Calculated properties

[HSE06 hybrid DFT] w-aluminum nitride, vanadium at the Al position, most stable geometry for each charge state (remark: not checked against measurements): change in formation energy at a hydrostatic volume change of -1.5% (charge 0) = 72 meV, change in formation energy at a hydrostatic volume change of +1.5% (charge 0) = -70 meV, change in formation energy at -2% biaxial strain in the (001) plane (charge 0) = 191 meV, change in formation energy at +2% biaxial strain in the (001) plane (charge 0) = -207 meV, change in formation energy at -1% strain under uniaxial stress along [100] (charge 0) = 34 meV, change in formation energy at +1% strain under uniaxial stress along [100] (charge 0) = -37 meV